First-principles data

## NiCu2Sn (space group P4/mmm)
DFT (LDA) results
DOS near EF (about ±0.2 eV): 0.414 states/eV per atom
mean carrier speed at the Fermi energy: 7.482 10⁵ m/s

## Na₃VH₆ (space group R3̄), using the Na₃CrH₆ cell parameters
hybrid DFT (HSE06) results
remark: doubtful: the run may have ended in a false, metastable or unconverged electronic or spin state
DOS near EF (about ±0.2 eV): 0.445 states/eV per atom
spin polarization ratio near the Fermi energy: 100 %

## MgYNi2P2 (space group P-3m1)
hybrid DFT (HSE06) results
DOS near EF (about ±0.2 eV): 0.232 states/eV per atom

## TiPtS₂Se₂ (space group P3m1)
rVV10 results
DOS near EF (about ±0.2 eV): 0.230 states/eV per atom

## LaZnSi (space group P4/nmm)
HISS results
DOS near EF (about ±0.2 eV): 0.688 states/eV per atom
G_VRH: 22.83 GPa
polycrystalline Young's modulus (Hill): 60.18 GPa
C11: 76.68 GPa
C12: 37.21 GPa
C13: 42.68 GPa

## HfWCu (space group P4/nmm)
AM05 results
DOS near EF (about ±0.2 eV): 0.457 states/eV per atom

## Rb₂MnI₅Br (space group I4mm)
DFT-PBEsol results
DOS near EF (about ±0.2 eV): 0.233 states/eV per atom
spin polarization ratio near the Fermi energy: 27.67 %
largest atomic spin magnetic moment: 3.171 μ_B

## orthorhombic SrCuO₂, (010) in-plane biaxial strain of -3%
WC results
remark: doubtful: a missing or small moment may come from starting with too little spin, or none
DOS near EF (about ±0.2 eV): 0.176 states/eV per atom

## Nb₂AsP (space group R3m)
DFT (LDA) results
DOS near EF (about ±0.2 eV): 0.801 states/eV per atom
mean carrier speed at the Fermi energy: 4.440 10⁵ m/s

## Ni₂AgSn (space group P6₃/mmc), using the Ni₂InSn cell parameters
DFT-PBEsol results
DOS near EF (about ±0.2 eV): 0.662 states/eV per atom

## Ag₃PSe₄ (space group P4̄3m)
OFR2 results
DOS near EF (about ±0.2 eV): 0.170 states/eV per atom

## AlCu (space group I4₁/amd)
DFT (LDA) results
DOS near EF (about ±0.2 eV): 0.351 states/eV per atom
mean carrier speed at the Fermi energy: 8.966 10⁵ m/s